| compound | space group | functional | remark | result |
|---|---|---|---|---|
| Ba3O2Te | P-3m1, trigonal | r2SCAN meta-GGA | - | hole effective mass (harmonic mean over directions) 0.575 m_e |
| NiGaF6 | R-3 | DFT (PBEsol) | doubtful; without LO-TO splitting | ω_max(Γ) 603 cm⁻¹ |